Simulation summary

Within MACE-MPA-0 (machine-learned potential), KLiCdS₂ [P2/c] is found to have a Hill-averaged shear modulus GH of 7.32 GPa, an aggregate Young's modulus Y (VRH) of 18.60 GPa, a Voigt-Reuss-Hill Poisson ratio ν_VRH of 0.271, a polycrystalline longitudinal sound velocity of 2.948 km/s, an aggregate shear-wave velocity VS of 1.651 km/s and a θD from the mean sound velocity of 181.2 K.

Within DFT-PBEsol, FrKF₂ [R3̄m] is found to have a Hill-averaged shear modulus GH of 13.41 GPa, an aggregate Young's modulus Y (VRH) of 34.56 GPa, an elastic tensor component C11 of 43.98 GPa, an elastic tensor component C12 of 17.81 GPa and an elastic tensor component C13 of 20.06 GPa.

MnCo₂Pt [P4/mmm] was studied in SevenNet-l3i5 (machine-learned potential), where its Hill-averaged shear modulus GH equals 85.52 GPa, its aggregate Young's modulus Y (VRH) equals 214.3 GPa, its elastic tensor component C11 equals 248.8 GPa, its elastic tensor component C12 equals 174.8 GPa, its elastic tensor component C13 equals 86.36 GPa and its elastic tensor component C33 equals 173.3 GPa.

Within DFT-PBEsol, NaAlS₂ [P3̄m1] is found to have a Hill-averaged shear modulus GH of 39.47 GPa, an aggregate Young's modulus Y (VRH) of 98.01 GPa, an elastic tensor component C11 of 140.6 GPa, an elastic tensor component C12 of 43.61 GPa and an elastic tensor component C13 of 22.29 GPa.

Ba₄AgAu₃As₂P₂ [Imm2] was studied in PET-OMat-S (machine-learned potential), where its Hill-averaged shear modulus GH equals 29.01 GPa, its aggregate Young's modulus Y (VRH) equals 73.79 GPa, its Γ-point frequency of the computational cell's topmost phonon branch equals 235.6 cm-1, its mixing energy relative to Ba₂Ag₂AsP and Ba₂Au₂AsP in the P6̄m2 structure equals 0.043 meV atom⁻¹, its Voigt-Reuss-Hill Poisson ratio ν_VRH equals 0.272 and its polycrystalline longitudinal sound velocity equals 3.548 km/s.

Within PBEsol+U+D4, ZnHgS2 [P3m1] is found to have a Hill-averaged shear modulus GH of 21.32 GPa, an aggregate Young's modulus Y (VRH) of 58.05 GPa, an elastic tensor component C11 of 92.55 GPa, an elastic tensor component C12 of 53.37 GPa and an elastic tensor component C13 of 52.38 GPa.

Within PET-OMat-S (machine-learned potential), Cu₂HfSTe₂ [C2/m] is found to have a Hill-averaged shear modulus GH of 22.64 GPa, an aggregate Young's modulus Y (VRH) of 58.10 GPa, a Voigt-Reuss-Hill Poisson ratio ν_VRH of 0.283, a polycrystalline longitudinal sound velocity of 3.269 km/s, an aggregate shear-wave velocity VS of 1.798 km/s and a θD from the mean sound velocity of 208.5 K.

In8Bi7P [F-43m] was studied in DFT-PBEsol, where its Hill-averaged shear modulus GH equals 12.03 GPa, its aggregate Young's modulus Y (VRH) equals 32.63 GPa, its elastic tensor component C11 equals 49.14 GPa, its elastic tensor component C12 equals 31.90 GPa, its elastic tensor component C44 equals 15.05 GPa and its Γ-point frequency of the computational cell's topmost phonon branch equals 248.0 cm-1.